DFT results

We ran r²SCAN+rVV10 on the reaction O-H* + SiMe2(nOct)(NMe2) → O-SiMe2(nOct)* + HNMe2 (SiMe2(nOct)(NMe2) = (dimethylamino)dimethyl(octyl)silane) on methylated amorphous SiO2 (a model of SiOCH), with 2.8 Si-CH3 and 1.4 OH per nm² (2.90 nm² cell) (remark: one patch of a glass that a learned potential made; the slab may have a lower form) and found that its d(Si–O) of the new bond in the product is 1.66 Å.